Hf$_3$SrBaS$_8$ (Cm) was studied in DFT (LDA), where its energy of mixing from Sr2Hf3S8 and Ba2Hf3S8 in the C2/m structure equals 3.628 meV/atom.